compound	theory	remark	result
O vacancy with one H inside, in amorphous GaSnO (cation ratio Ga:Sn = 1:1)	r2SCAN	a learned potential made the glass; not checked against measurements	standard deviation over sites of the reaction energy per H of filling the vacancy from H2 gas (charge 0 when empty and +1 when filled, Fermi level at the conduction band minimum) 0.51 eV; standard deviation over sites of the reaction energy per H of filling the vacancy from H2 gas (charge +2 when empty and +1 when filled, Fermi level at the conduction band minimum) 0.64 eV
H_O (one H on an O site) in amorphous In-Ga-Sn oxide with In:Ga:Sn = 1:1:1	HSE06 (relaxed in HSE06)	a learned potential made the glass; not checked against measurements	standard deviation over sites of the reaction energy per H of filling the vacancy from H2 gas (charge 0 when empty and +1 when filled, Fermi level at the conduction band minimum) 0.49 eV; standard deviation over sites of the reaction energy per H of filling the vacancy from H2 gas (charge +2 when empty and +1 when filled, Fermi level at the conduction band minimum) 0.35 eV
O vacancy with one H inside, in amorphous InWO (cation ratio In:W = 14:1)	HSE06 (relaxed in HSE06)	a learned potential made the glass; not checked against measurements; only 6 of 12 sites gave a value	standard deviation over sites of the reaction energy per H of filling the vacancy from H2 gas (charge +2 when empty and +1 when filled, Fermi level at the conduction band minimum) 0.21 eV
H_O (one H on an O site) in amorphous In-Sn-Zn oxide with In:Sn:Zn = 1:1:1	HSE06 (relaxed in HSE06)	a learned potential made the glass; not checked against measurements	standard deviation over sites of the reaction energy per H of filling the vacancy from H2 gas (charge 0 when empty and +1 when filled, Fermi level at the conduction band minimum) 0.38 eV; standard deviation over sites of the reaction energy per H of filling the vacancy from H2 gas (charge +2 when empty and +1 when filled, Fermi level at the conduction band minimum) 0.47 eV